SiO₂(101) surface (α-cristobalite) bearing 4.9 OH/nm² as single silanols, reaction O-Hf(NEtMe)3* + H2O + H2O → O-Hf(NEtMe)2(OH)* + HNEtMe + H2O (co-reactant's ligand exchange; following O-H* + Hf(NEtMe)4 → O-Hf(NEtMe)3* + HNEtMe; the grafted Hf is bonded to one O and one OH of the surface), lateral cell area of 1.63 nm² | r²SCAN+rVV10 | lower bound on the transition state's imaginary frequency 736 cm-1
slab of Si(100)-(2×1) with one NH₂ and one H bonded to every dimer, NH₂ lining one side of the row and H the other, etch step (*Si)2(*SiH)Si(NH2) + HF(g) + H2O(g) → (*Si)(*SiH)SiF(NH2) + *SiH + H2O(g) (HF breaking the Si-Si back bond, with H2O as the proton's relay), 1.18 nm² slab model | r²SCAN+rVV10 | lower bound on the transition state's imaginary frequency 913 cm-1